First-principles data

interstitial H in amorphous InGaZnO4, 168-atom sample no. 8, Fermi level at the conduction band minimum, against ½H2 by DD-PBE0 (remark: a learned potential made the glass; the activation energy is too high, to judge by measurements; corrected for the glass's own relaxation) → formation plus migration energy for long-range diffusion, from the lowest-energy site, charge state +1 0.80 eV
H_i defect in amorphous In-Ga-Sn oxide, cation ratio In:Ga:Sn = 4:1:1, 155-atom sample no. 1, Fermi level at the conduction band minimum, against ½H2 by HSE06 (relaxed in HSE06) (remark: a learned potential made the glass; the activation energy is too high, to judge by measurements) → formation plus migration energy for long-range diffusion, from the lowest-energy site, charge state +1 0.01 eV